DFT results

crystal  space group  system  functional  remark  result  observed
rock-salt SnP  Fm-3m  -  PET-OMat-S (machine-learned potential)  without LO-TO splitting  highest-frequency Γ mode without LO–TO splitting 96 cm-1  -
elemental silicon  Pm3̄m  at a pressure of 5 GPa  LDA  -  calculated band-gap energy 0.00 eV  Si (Fd-3m) at ambient pressure: band gap 1.11 eV (300 K)
NiCo2SiGe  P3m1  +2.25% shear strain between [11-20] and [0001]  PBEsol  -  mean distance to the closest neighbouring atom 2.319 Å; shortest Co–neighbor distance in the first coordination shell 2.186 Å; largest Co–ligand distance in the first coordination shell 2.526 Å  -
BeZnSeTe  Pmm2  -  revPBE+D3(BJ)  -  calculated band-gap energy 1.52 eV  -
ordered Ta₀.₇₅Nb₀.₂₅Ni₂  P3m1  -  PET-OMat-S (machine-learned potential)  without LO-TO splitting  highest-frequency Γ mode without LO–TO splitting 380 cm-1  -
Ag₂CuSn  P2₁/m  -  LDA  -  a-axis length 4.838 Å; cell length b 4.488 Å; length of lattice vector c 5.983 Å; mass density 10.18 g cm⁻³; mean distance to the closest neighbouring atom 2.708 Å; cell angle beta (conventional cell) 90.46 degrees  -
Cu₃Co  Fm3̄m  -  EAM (force field)  not the ground state  min. optical phonon freq. at Γ (imag. as negative) 185.1 cm-1  -
InBPAs  P3m1  +1.6% biaxial strain in the (10-10) plane  PET-OMAD-S (machine-learned potential)  -  atomic volume 19.5 Å³ per atom  -
Sb₂CS  R3m  -  PBEsol  -  min. optical phonon freq. at Γ (imag. as negative) 36.78 cm-1  -
ordered W₀.₅Mo₀.₅STe  -  two-dimensional crystal  PBEsol  doubtful  conduction band minimum below the vacuum level 4.88 eV  -
AuTa  P4/mmm  -  PBEsol  -  min. optical phonon freq. at Γ (imag. as negative) 108.7 cm-1  -
NaBiF₂Br₂  P4mm  -  PBE  without LO-TO splitting  highest-frequency Γ mode without LO–TO splitting 282 cm-1  -
scandium sesquiselenide  R3̄m  -  PBE+D3(BJ)  without LO-TO splitting  highest-frequency Γ mode without LO–TO splitting 294 cm-1  -
Pb₃SO₆  Cmcm  -  LDA  doubtful  hole conductivity effective mass (directional harmonic mean) 3.706 m0  -
MnCo₃PbGa₃  R3  -2% (0001) biaxial strain  PET-OMat-S (machine-learned potential)  doubtful: it relaxed to a cell whose proportions differ from the given one's by over 8%  atomic volume 14.5 Å³ per atom  -
Pb₂TiSnO₆  P4/mmm  -  PBEsol  -  E_f -1.93 eV atom⁻¹  -